## orthorhombic palladium diselenide [#61], arsenic substitutional on selenium, 1 in 16
DFT (r2SCAN) results
DOS near EF (about ±0.4 eV): 0.523 states/eV per atom

## tetragonal TaNbC₂ [#123]
DFT-PBE results
remark: doubtful
DOS near EF (about ±0.4 eV): 0.339 states/eV per atom

## cubic Au₃Li [#221]
DFT (LDA) results
remark: doubtful
DOS near EF (about ±0.4 eV): 0.246 states/eV per atom

## trigonal B₃N₂P [#156], neutral boron-site vacancy (next to 4 N), 24-atom cell
DFT (r2SCAN) results
remark: doubtful
DOS near EF (about ±0.4 eV): 0.107 states/eV per atom

## trigonal Y₂CH₂ [#164]
DFT-PBE results
DOS near EF (about ±0.4 eV): 0.165 states/eV per atom

## orthorhombic Y₃Ag₂AuMg₃ [#38]
r2SCAN+rVV10 results
DOS near EF (about ±0.4 eV): 0.810 states/eV per atom

## rhombohedral AuCd [#166], neutral gold-site vacancy, 32-atom cell
DFT-PBEsol results
DOS near EF (about ±0.4 eV): 0.295 states/eV per atom

## rhombohedral Co₃NiSi₄ [#146], neutral silicon-site vacancy (next to 6 Co, 1 Ni and 6 Si), 32-atom cell
DFT-PBEsol results
DOS near EF (about ±0.4 eV): 0.353 states/eV per atom

## monoclinic CSi₅ [#12]
DFT (r2SCAN) results
DOS near EF (about ±0.4 eV): 0.045 states/eV per atom

## MoSiC2 [R3m], Ta substituting for Mo, 25% Ta
optB88-vdW results
DOS near EF (about ±0.4 eV): 0.422 states/eV per atom

## triclinic Hf₂NbWO₈ [#1]
DFT-PBE results
remark: doubtful: the average over energy may be far from the value at the Fermi level itself, and can even change the other way
DOS near EF (about ±0.4 eV): 0.374 states/eV per atom

## GeSiCSn [R3m], P substituting for C, 1 in 7
PBE+D3 results
remark: doubtful
DOS near EF (about ±0.4 eV): 0.139 states/eV per atom

## rhombohedral Ga₂NAs [#160], sulfur substitutional on arsenic, 1 in 7
DFT (r2SCAN) results
DOS near EF (about ±0.4 eV): 0.078 states/eV per atom

## RuCo2NiSi8 [P4/mmm], Zn substituting for Co, 1 in 4
revPBE results
DOS near EF (about ±0.4 eV): 0.308 states/eV per atom

## tetragonal NiPt₇ [#123], far pair
DFT (r2SCAN) results
DOS near EF (about ±0.4 eV): 1.290 states/eV per atom
spin polarisation near the Fermi level: -25.56 %
net spin magnetic moment per cell: 5.992 μB
highest spin magnetic moment among all atomic sites: 1.067 μB

## monoclinic ZrTiPd₂Si₄ [#6], arsenic substitutional on silicon (site 1 of 4), 1 in 16
DFT (r2SCAN) results
DOS near EF (about ±0.4 eV): 0.339 states/eV per atom

## body-centered cubic gold, substitutional indium atom, 1 in 32
DFT-PBEsol results
remark: doubtful
DOS near EF (about ±0.4 eV): 0.284 states/eV per atom

## hexagonal W₂MoC₃ [#187], phosphorus substitutional on carbon (next to 3 Mo and 3 W), 16.7% P
revTPSS results
DOS near EF (about ±0.4 eV): 0.221 states/eV per atom

## Mg2PdAg [P4/mmm]
DFT (r2SCAN) results
DOS near EF (about ±0.4 eV): 0.326 states/eV per atom

## trigonal ZrTi₂N₃ [#164]
rev-vdW-DF2 results
DOS near EF (about ±0.4 eV): 0.388 states/eV per atom

## Ni3In2S2 [R-3m], neutral Ni-on-In antisite (6-fold site), 28-atom cell
DFT-PBE results
DOS near EF (about ±0.4 eV): 0.588 states/eV per atom
spin polarisation near the Fermi level: -15.61 %
net spin magnetic moment per cell: 0.848 μB
highest spin magnetic moment among all atomic sites: 0.899 μB

## trigonal Hf₂Ta₂TiSe₁₀ [#156], neutral selenium-site vacancy (site 9 of 10), 45-atom cell
PBE+D3(BJ) results
DOS near EF (about ±0.4 eV): 0.362 states/eV per atom

## monoclinic SnSi₃Ge₄ [#8]
DFT-PBEsol results
DOS near EF (about ±0.4 eV): 0.099 states/eV per atom

## orthorhombic Si₂CGe [#31], aluminum substitutional on silicon (3-fold site), 6.25% Al
DFT-PBEsol results
DOS near EF (about ±0.4 eV): 0.113 states/eV per atom